Simulation summary

| Crystal | Symmetry | Case | Theory | Remark | Result |
|---|---|---|---|---|---|
| Cu5Ge | R32, #155 | - | r²SCAN | - | c-axis resistivity–mean free path product 11.79 10⁻¹⁶ Ω m² |
| D022 TaAl3 | - | - | r²SCAN | - | c-axis resistivity–mean free path product 46.17 10⁻¹⁶ Ω m²; mean Fermi velocity ⟨v_F⟩ 3.336 10⁵ m/s |
| MoRh3Zn2 | P4/mmm | - | r²SCAN | - | c-axis resistivity–mean free path product 14.15 10⁻¹⁶ Ω m² |
| ScNbSn | P4/nmm | on the lattice of ScNbGe | GGA-PBEsol | - | c-axis resistivity–mean free path product 12.69 10⁻¹⁶ Ω m² |
| Cu2Si | R-3m, #166 | - | r²SCAN | - | c-axis resistivity–mean free path product 11.24 10⁻¹⁶ Ω m² |
| TiAu5 | P-62m, #189 | - | GGA-PBEsol | - | c-axis resistivity–mean free path product 8.526 10⁻¹⁶ Ω m²; ν_VRH 0.383; v_L (polycrystal) 3.698 km/s; transverse acoustic velocity v_T in polycrystalline form 1.612 km/s; Debye temperature from elastic constants 212.2 K |
| Co2SnGe2 | P-3m1, #164 | - | r²SCAN | - | c-axis resistivity–mean free path product 13.22 10⁻¹⁶ Ω m² |
| Ba2Al3Si | P-6m2, #187 | in the unit cell of Ba2Ga3Si | GGA-PBEsol | - | c-axis resistivity–mean free path product 78.00 10⁻¹⁶ Ω m² |
| Ir5Ru | P4/mmm, #123 | - | GGA-PBEsol | - | c-axis resistivity–mean free path product 5.021 10⁻¹⁶ Ω m² |
| Sc3CuNi2 | P4/mmm, #123 | - | r²SCAN | - | c-axis resistivity–mean free path product 11.07 10⁻¹⁶ Ω m² |
| Ta2Ti3Ni | R-3m, #166 | - | r²SCAN | - | c-axis resistivity–mean free path product 12.57 10⁻¹⁶ Ω m² |
| KSnO3 | P4mm, #99 | - | r²SCAN | - | c-axis resistivity–mean free path product 179.5 10⁻¹⁶ Ω m² |
| Pt3In2Cu | P-3m1 | - | GGA-PBEsol | - | c-axis resistivity–mean free path product 13.08 10⁻¹⁶ Ω m² |
| AlB2-type HfB2 | P6/mmm | - | r²SCAN | - | c-axis resistivity–mean free path product 23.61 10⁻¹⁶ Ω m² |
| Ti2AlSb3 | P-4m2, #115 | - | r²SCAN | - | c-axis resistivity–mean free path product 90.95 10⁻¹⁶ Ω m² |
| Zr2Mo | P-3m1, #164 | in the unit cell of Ta2Mo | r²SCAN | - | c-axis resistivity–mean free path product 7.080 10⁻¹⁶ Ω m² |
| La3In2 | I4/mmm | - | GGA-PBEsol | - | c-axis resistivity–mean free path product 26.25 10⁻¹⁶ Ω m² |
| Ca2La2Rh | P4/mmm, #123 | - | GGA-PBEsol | doubtful | c-axis resistivity–mean free path product 23.15 10⁻¹⁶ Ω m² |
| Zr2PtPdGa2 | P-6m2, #187 | - | r²SCAN | - | c-axis resistivity–mean free path product 4.802 10⁻¹⁶ Ω m² |
| ordered SrAuGe0.5Si0.5 | P4mm, #99 | in the unit cell of Sr2Rh2GeSi | GGA-PBEsol | - | c-axis resistivity–mean free path product 52.89 10⁻¹⁶ Ω m² |
| In | R-3m, #166 | - | vdW-DF-C09 | - | c-axis resistivity–mean free path product 7.343 10⁻¹⁶ Ω m²; energy relative to the I4/mmm phase 9.81 meV per atom |
| BaAg2PtAu | I4mm, #107 | in the unit cell of BaMg2PtAu | GGA-PBEsol | - | c-axis resistivity–mean free path product 14.12 10⁻¹⁶ Ω m² |
| Ta4NiAl | I422, #97 | - | r²SCAN | - | c-axis resistivity–mean free path product 13.41 10⁻¹⁶ Ω m² |
| BaZnAl3 | I-4m2 | - | r²SCAN | - | c-axis resistivity–mean free path product 21.25 10⁻¹⁶ Ω m² |